First-principles data

With HSE06, we obtain for a Zn–Ti defect pair (Zn_Al–Ti_Al) in w-aluminum nitride (charge +1, spin 1/2, about Cs symmetry) a total aluminum spin population of 0.00 electrons, a total nitrogen spin population of 0.95 electrons, a total titanium spin population of 0.00 electrons and a total zinc spin population of 0.05 electrons.